Calculated properties

According to r²SCAN, trigonal Mo2ScNaO8 in #164 (remark: without LO-TO splitting) has a top optical phonon of 984 cm-1.

According to r²SCAN, double perovskite TaSmSr2O6 (remark: without LO-TO splitting) has a top optical phonon of 789 cm-1.